compound, system, functional, remark, adsorption energy (negative if bound) [eV]
RuO4 adsorbed on α-quartz SiO2(0001) with 9.7 geminal silanols per nm², "coverage 0.70 per nm², intact", CCSD(T)-corrected RPA+rSE//r²SCAN+rVV10, not checked against measurements, -0.35